With r2SCAN+rVV10, we obtain for Y3RuBr3 (P21/m) a 450 nm reflectance of 27 %, a 550 nm reflectance of 36 %, a 633 nm reflectance of 33 % and a 650 nm reflectance of 32 %.
Calculations on Sr3Zn3Ge2 (Cmcm) with r2SCAN yield a 450 nm reflectance of 47 %, a 550 nm reflectance of 50 %, a 633 nm reflectance of 47 % and a 650 nm reflectance of 47 %.
Calculations on MnNi5Si (P4/mmm) with r2SCAN yield a 450 nm reflectance of 59 %, a 550 nm reflectance of 62 %, a 633 nm reflectance of 60 % and a 650 nm reflectance of 59 %.
Calculations on Mg2Pd3Hg (Cmmm) with r2SCAN yield a 450 nm reflectance of 51 %, a 550 nm reflectance of 57 %, a 633 nm reflectance of 66 % and a 650 nm reflectance of 68 %.
Calculations on RuIr2Ga4 (I4/mmm) with r2SCAN yield a 450 nm reflectance of 57 %, a 550 nm reflectance of 62 %, a 633 nm reflectance of 57 % and a 650 nm reflectance of 56 %.
Calculations on Nb2W5Mo5 (C2/m) with r2SCAN yield a 450 nm reflectance of 57 %, a 550 nm reflectance of 56 %, a 633 nm reflectance of 59 % and a 650 nm reflectance of 60 %.
With r2SCAN, we obtain for Sr2NiGa7 (P-4m2) a 450 nm reflectance of 54 %, a 550 nm reflectance of 60 %, a 633 nm reflectance of 60 % and a 650 nm reflectance of 59 %.
With r2SCAN, we obtain for Ca2AgIn (Pmma) a 450 nm reflectance of 51 %, a 550 nm reflectance of 52 %, a 633 nm reflectance of 61 % and a 650 nm reflectance of 63 %.
With r2SCAN, we obtain for SrYAu2Ge2 (P-3m1) a 450 nm reflectance of 35 %, a 550 nm reflectance of 51 %, a 633 nm reflectance of 56 % and a 650 nm reflectance of 59 %.
With r2SCAN, we obtain for NbCu2Zn (P4/mmm) a 450 nm reflectance of 51 %, a 550 nm reflectance of 47 %, a 633 nm reflectance of 58 % and a 650 nm reflectance of 60 %.
Calculations on Nb12GaSn3 (Pmmm) with r2SCAN yield a 450 nm reflectance of 54 %, a 550 nm reflectance of 55 %, a 633 nm reflectance of 57 % and a 650 nm reflectance of 57 %.
With r2SCAN, we obtain for Ta6RhPd (Pm-3) a 450 nm reflectance of 68 %, a 550 nm reflectance of 64 %, a 633 nm reflectance of 64 % and a 650 nm reflectance of 64 %.
With r2SCAN, we obtain for HfTa4Fe5 (P4/mmm) a 450 nm reflectance of 53 %, a 550 nm reflectance of 53 %, a 633 nm reflectance of 53 % and a 650 nm reflectance of 53 %.
Calculations on Mg3Rh2Au (Cmmm) with r2SCAN yield a 450 nm reflectance of 53 %, a 550 nm reflectance of 60 %, a 633 nm reflectance of 62 % and a 650 nm reflectance of 63 %.
Calculations on Cu2ScTe3 (C2/m) with r2SCAN+rVV10 yield a 450 nm reflectance of 33 %, a 550 nm reflectance of 33 %, a 633 nm reflectance of 32 % and a 650 nm reflectance of 31 %.
Calculations on CaPtSn2 (P21/m) with r2SCAN yield a 450 nm reflectance of 46 %, a 550 nm reflectance of 49 %, a 633 nm reflectance of 43 % and a 650 nm reflectance of 43 %.